crystal  space group  functional  calculated smallest direct band-gap energy Eg,dir [eV]  calculated SOC-corrected band gap [eV]  calculated minimum direct band gap with spin-orbit coupling [eV]
cubic PTO  Pm-3m, #221  HSE  2.75  2.69  2.72